| compound | case | method | remark | most stable charge state over the full E_F range of the a-InGaZnO4 bandgap [e] |
|---|---|---|---|---|
| vacant O site near the boundary between non-crystalline Al2O3 and non-crystalline InGaZnO4 | site with 2 Al and 1 Ga neighbors in amorphous Al2O3, 1.2 Å away from interface 1 | HSE06 hybrid DFT | one site in one model; shallow levels aren't counted; includes a wider rearrangement of the stack; a lower structure may be missing | 2 |
| interstitial H near the a-SiO2/a-InGaZnO4 interface | depth of 6.0 Å in amorphous SiO2 from interface 2, 1 O neighbor(s) in charge state +1, 1 Si neighbor(s) in charge state -1 | HISS | one site in one model; shallow levels aren't counted; its depth differs with its charge | 1 |
| vacant O site near the boundary between non-crystalline HfO2 and non-crystalline InGaZnO4 | site with 2 Hf and 1 Zn neighbors in amorphous HfO2, 0.7 Å away from interface 2 | TASK | one site in one model; shallow levels aren't counted; a lower structure may be missing | 2 |